When Pb substituting for Al (next to 6 Al, 3 Hf and 3 Nb) in Hf3NbAl2C2 [P3m1] (1 in 8) is calculated with AM05 (remark: doubtful: it includes the strain energy of another functional's geometry), the ΔE_sub is 0.3 eV.

We ran HISS on Al substituting for Si in β-ZrSi [Cmcm] (1 in 12) and found that its density of states N(E) averaged over approximately E_F ± 0.4 eV is 0.230 states/eV per atom.

We ran mTASK on Cr substituting for Al in MnAl12 [Im-3] (1 in 24) (remark: doubtful: the cells may be in different spin or electronic states, so their differences needn't come from the stated change) and found that its density of states N(E) averaged over approximately E_F ± 0.4 eV is 0.355 states/eV per atom and its total magnetization of the cell is 6.887 μ_B.

We ran r2SCAN+rVV10 on the neutral V_P defect (site 2 of 4) in As2 Ga7 P4 Sb1 [Cm, no. 8] (42-atom cell, from the pure elements) (remark: doubtful: it includes the strain energy of another functional's geometry) and found that its energy of formation is 2.4 eV.